Calculated properties

formula	space group	case	functional	remark	result	observed
[Pb(C2H7NO)(OH)]⁺(aq)	-	distorted trigonal pyramidal, singlet, ligand bound by 1 alcohol OH and 1 amine N, protonated at coordinated alcohol O; ligand, in any protonation state: ethanolamine	ωB97M-V/SMD//B3LYP-D4 with no outer waters	-	Wiberg bond order from Pb to the ligand's amine N 0.38; Wiberg bond order from Pb to the ligand's alcohol OH 0.24; Wiberg bond order from Pb to hydroxide 0.62	-
an extra Ge atom in amorphous Ta3N5	-	charge +2, Fermi level at mid-gap, mean over cells' lowest sites	DD-PBE0 on r²SCAN geometries	not checked against measurements; a learned potential made the glass; charge or spin leaves the guest in some cells	solution energy (against a free Ge atom) -4.48 eV	-
o-HfO2	Pca21, orthorhombic	Sc_Hf–H_i, charge -1, spin 1/2, about C1 symmetry, nucleus: O with 4 Hf at 2.11 to 2.27 Å, 2.7 Å from the atom with the most spin	DD-PBE0 on HSE06 geometries	this charge is never the stable one; the electron may be partly the host's own	isotropic ¹⁷O hyperfine coupling a -22.1 MHz; axial ¹⁷O hyperfine coupling b (A∥ = a + 2b) -8.10 MHz; net spin on the atom (in its Voronoi cell) 0.074 electrons	-
vanadium segregated at the Mo(001)∥TiN(001) coincidence interface	-	energetically preferred site, 0.79 nm² of interface per solute atom, 8:9 surface cells matched at 45°, mismatch strain of -0.7% and -0.7% taken up by TiN	r2SCAN	an idealized interface, with no sites tried inside the TiN	shortest V-N distance from the solute 1.94 Å; shortest V-Mo distance from the solute 2.49 Å; Bader charge of the V solute 0.64 e; Hirshfeld magnetic moment of the V solute 0.00 μB; Voronoi volume of the V solute 14.3 Å³	-
TaN	P-6m2	Mn migration by the vacancy mechanism, on N's site, paired with a vacancy of N	RPBE on r²SCAN geometries	the same calculation in r2SCAN missed its lab check	activation energy of diffusion at a fixed vacancy concentration 2.80 eV	-
gaseous SnF(OH)	-	name: fluoro(hydroxo)tin	G0W0@ωB97X-D3(BJ)//ωB97X-D3(BJ)	not checked against measurements	binding energy of occupied level 8 (counted from the highest, with levels of like energy grouped) 34.7 eV	-
single oxygen vacancy near the interface between (100)-oriented orthorhombic Hf0.5Zr0.5O2 and the amorphous SiO2 beneath it	-	1.8 Å into the amorphous SiO2 from interface 1, total charge 0, reaction: Si-Si + HF → Si-F + H-Si	RPBE	one path at one site in one model; an end point may not be fully relaxed; may include a change elsewhere in the stack; not checked against measurements	forward barrier 1.73 eV	-
uncovered (111) face of In2O3 in its bixbyite form	-	F atom (in F5Mo; bonded to Mo, and to In of the surface; F-Mo 1.93 Å, F-surface In 2.30 Å; one of 2 alike) of reacted MoF6 (split into F5MoO (with O from the slab, on In) and F (on In)), surface coverage 0.56 nm⁻²	r²SCAN ΔSCF on r²SCAN+rVV10 geometries	not checked against measurements; other products may be lower; less sure, as electrons probably drifted into a level that the hole pulls down	core-level F 1s binding-energy shift (relative to F bonded to Mo in gaseous MoF6) -2.00 eV; final-state (screening) part of the F 1s shift (relative to F bonded to Mo in gaseous MoF6) -1.09 eV	-
the reaction Al(C2H5)Cl* → AlCl* + C2H5* on Al/Cu-terminated θ-CuAl2(101)	-	-	rev-vdW-DF2	this method puts whole depositions too far uphill	reaction energy (each species adsorbed separately) 0.08 eV	-
α-cristobalite SiO2(101) with 4.9 single silanols per nm²	-	band of the antisymmetric N-C stretch of CH3 bonded to N (mixed with the rock of CH3 bonded to N; one mode per cell) at the reacting site after the step O-Hf(C5H5)(NMe2)2* → O-HfH(C5H5)(NMe2)* + MeN=CH2 (earlier: HfCp(NMe2)3 binds at O-H and loses NMe2 as HNMe2), 1.6 nm² cell	r²SCAN+rVV10	not checked against measurements; the product may have lower forms	infrared intensity (per cell, field normal to the surface) 25 km/mol	-
protonolysis reaction Ta(CH3)2Cl3(g) + HCl(g) → Ta(CH3)Cl4(g) + CH4(g)	-	-	r²SCAN-D4//ωB97X-D3(BJ)	the same calculation in ωB97M-V missed its lab check on transition metals' reaction enthalpies	reaction enthalpy at 298 K -147.1 kJ/mol	-
gas-phase DEA of HfCl3(hmds) releasing the bis(trimethylsilyl)amide anion and neutral HfCl3	-	hmds: bis(trimethylsilyl)amido	B2GP-PLYP-D3(BJ)//ωB97X-D3(BJ)	not checked against measurements	thermochemical threshold energy at 0 K 2.68 eV	-
bond-breaking step N2O* → NO* + nitrogen adatom on molybdenum (110) with a preadsorbed CH2CHCH2 density of 2.7 nm⁻²	-	lateral cell area: 1.12 nm²	harmonic transition-state theory on r²SCAN+rVV10//rev-vdW-DF2	the same calculation in rev-vdW-DF2 missed its lab check on clean surfaces' barriers; an adsorbed state may be short-lived; it may split as it lands	log10 of the forward rate constant in s⁻¹ (200 °C) 6.6; log10 of the forward rate constant in s⁻¹ (300 °C) 7.7; log10 of the forward rate constant in s⁻¹ (400 °C) 8.5	-
the gas-phase dissociation As(CF3)2 → As(CF3) + CF3	-	-	CCSD(T)//ωB97X-D3(BJ)	not checked against measurements	bond dissociation energy at 0 K 2.42 eV	-
beta-Si3N4	-	P_Si–v_N, nitrogen site having 3 silicon neighbours, mean distance 1.74 Å, excess of spin-up over spin-down worth 1 μB at charge +1 and 0 μB at charge 0	DD-r²SCAN	one charge is never the lowest (negative U); such values missed their lab check	relaxation energy (charge +1, from the geometry of charge 0) 0.93 eV; Huang Rhys factor (charge +1, from the geometry of charge 0) 19; effective phonon energy (charge +1, along the +1/0 configuration coordinate) 43 meV; relaxation energy (charge 0, from the geometry of charge +1) 1.07 eV; Huang Rhys factor (charge 0, from the geometry of charge +1) 18; effective phonon energy (charge 0, along the +1/0 configuration coordinate) 52 meV	-
zinc-blende Si0.5Ge0.5	F-43m, cubic	Sn_Ge–v_Si, an ordered alloy, charge 0, spin 1, about C3v symmetry, nucleus: Si with 4 Ge at 2.39 to 2.41 Å, 2.4 Å from the atom with the most spin, mean of 6 alike	PBEsol on HSE06 geometries	the ground state is unsure; probably depends on the cell's size; the isotropic part lacks core polarization	isotropic ²⁹Si hyperfine coupling a -4.30 MHz; axial ²⁹Si hyperfine coupling b (A∥ = a + 2b) -2.03 MHz	-
a-InGaZnO (In:Ga:Zn = 2:3:1)	-	O atom (bonded to 2 In and 1 Ga; 2.80 Å from the defect) at an O vacancy holding one H (charge +1; as H on metal; the missing O was bonded to 1 In, 1 Ga and 2 Zn; nearest metals Zn at 1.9 Å, Zn at 2.0 Å, Ga at 2.1 Å, In at 2.4 Å and In at 3.3 Å)	r2SCAN	such values missed their lab check; a learned potential made the glass	quadrupole coupling C_Q of ¹⁷O 6.02 MHz; field-gradient asymmetry η 0.73	-
V2N	P-31m, trigonal	-	optB86b-vdW on r²SCAN geometries	-	formation energy -1.1 eV per atom	formation enthalpy = -0.9138 eV/atom (298 K)
B1 ZrN	-	point defect Ta_Zr	RPBE	not checked against measurements	isotropic principal value of the elastic dipole (positive if it expands the crystal) -4.8 eV	-
gaseous TeMe(CF3)	-	name: methyl(trifluoromethyl)tellurium	binary-encounter-Bethe (BEB) theory on G0W0 levels//ωB97X-D3(BJ)	this method missed its lab check	peak total electron-impact ionization cross section 12.7 Å²	-
otherwise H-covered 4H-SiC(11-20)	-	reaction CH3* + H* → CH2* + H2(g) (elimination from an adsorbed fragment; the group's H leaves with the other site's H) at two bonded surface atoms (Si-CH3 and C-H), 1.07 nm² cell	r²SCAN+rVV10	-	zero-point correction to the activation barrier -0.32 eV	-
Al2SbAs	P-4m2	Bi on Al's site, an ordered alloy	HSE06	a further charge may be stable	lowest stable charge 0.00 e	-
a-InGaZnO (In:Ga:Zn = 1:4:1)	-	Ga atom (bonded to 5 O; to 4 O without the defect; 2.84 Å from the defect) at an O vacancy (charge +2; the missing O was bonded to 3 Ga; nearest metals Ga at 2.4 Å, Ga at 2.8 Å, Ga at 2.9 Å, Ga at 3.2 Å and Ga at 3.3 Å)	LAK on r²SCAN geometries	such values missed their lab check; a learned potential made the glass; includes a lasting rearrangement of the glass	quadrupole coupling C_Q of ⁷¹Ga -15.3 MHz	-
IrCp adsorbed on Ir(111) precovered with 3.9 N per nm²	-	lateral cell area: 1.03 nm²	optB88-vdW//rev-vdW-DF2	the same calculation in rev-vdW-DF2 missed its lab check on clean surfaces	formation energy (against Ir(s), CH4(g) and H2(g)) 5.02 eV; change in adsorption energy from the clean surface (positive if weaker) 0.14 eV	-